First-principles data

At the LAK on r²SCAN geometries level, an O atom (bonded to 2 Ga and 2 Zn; 3.74 Å from the defect) at an O vacancy with one H 4.0 Å away (charge -1; as H on metal; the missing O was bonded to 1 Ga and 2 Zn; the metals nearest to the vacant site are Zn at 1.4 Å, Zn at 1.7 Å, Ga at 2.1 Å, Ga at 3.1 Å and Zn at 3.2 Å) in a-GaZnO (Ga:Zn = 1:2) (remark: such values missed their lab check; a learned potential made the glass; metals trap two of the electrons, and in HSE06 such forms are almost never as stable as charge +1) shows a quadrupole coupling C_Q of ¹⁷O of -3.63 MHz.